At the r2SCAN level, Cu2ZrHf(010) (space group P1, #1) shows a surface energy of 1.80 J/m2.

At the r2SCAN level, the (13-41) surface of SrOs3PtSb12 (space group R-3) (remark: may be polar) shows a surface energy of 1.11 J/m2.

At the r²SCAN+rVV10 level, Bi2MgSr2(010) (space group Cmc21, #36) shows a surface energy of 0.69 J/m2.

At the r²SCAN+rVV10 level, InBiS2(20-1) (space group P21/m, #11) shows a surface energy of 0.53 J/m2.

According to r2SCAN, the (11-20) surface of Ag2InAlO4 (space group P-3m1) has a surface energy of 0.77 J/m2.

At the r²SCAN+rVV10 level, BiNaSe2(110) (space group C2/c, #15) shows a surface energy of 0.36 J/m2.

According to r²SCAN+rVV10, SF7B(211) (space group Pnma, #62) has a surface energy of 0.04 J/m2.

According to r2SCAN, the (100) surface of Ca2CuZnAl2Sb2O12 (space group P42/n) has a surface energy of 1.56 J/m2.